According to r²SCAN+rVV10, the reaction Ga-N-H* + Ti(NMe2)4 → Ga-N-Ti(NMe2)3* + HNMe2 (next cycle's ligand exchange; following N-H* + GaMe3 → N-GaMe2* + CH4 and then N-GaMe2* + NH3 → N-GaMe(NH2)* + CH4 and then N-GaMe(NH2)* + NH3 → N-Ga(NH2)2* + CH4; the grafted Ga is bonded to one N and one NH2 of the surface) on β-Si3N4(0001) functionalized with 6.0 NH2 and 6.0 NH per square nanometer (simulation cell of area 1.50 nm²) has a highest occupied level of the slab (after the step, with any gaseous product gone, relative to vacuum) of -4.51 eV, a lowest unoccupied level of the slab (after the step, with any gaseous product gone, relative to vacuum) of -1.36 eV and a change in the cell's outward dipole (after the step, with any gaseous product gone, from the surface before the step) of -0.51 e Å. At the r²SCAN+rVV10 level, the etch step (*Si)GeF3 + *Ge-F → *Si + *Ge + GeF4(g) (GeF4 leaving, with a neighbour's F; once the site has reacted with 2 F2) on Si0.5Ge0.5(100)-(2×1), with one F on each dimer atom (at the Ge that starts bonded to F at 1.70, F at 1.76, F at 1.76, F at 2.27 and Si at 2.37 Å, whose 2.37 Å bond breaks, 1.22 nm² cell) (remark: its k-points omit Γ, so the gap may be too wide; one random arrangement of the alloy) shows a highest occupied level of the slab (before the step, relative to vacuum) of -7.29 eV and a lowest unoccupied level of the slab (before the step, relative to vacuum) of -5.63 eV.